{"formula": "CaLaAl3S7", "sg": "#4", "xc": "HSE06 hybrid DFT", "calculated smallest valence-to-conduction band separation at the same k-point [eV]": 3.80, "volumetric mass density [g/cm³]": 2.83, "energy above the convex hull of competing phases [meV/atom]": 8}
{"formula": "tetragonal LaOF", "sg": "P4/nmm", "xc": "r2SCAN meta-GGA", "volumetric mass density [g/cm³]": 5.97, "energy above the convex hull of competing phases [meV/atom]": -58, "atomisation energy per atom [eV per atom]": 6.71, "lab value": "LaOF (CaF2 type, Fm-3m): density = 6 g/cm³ (X-ray density from lattice constants, X-ray diffraction)"}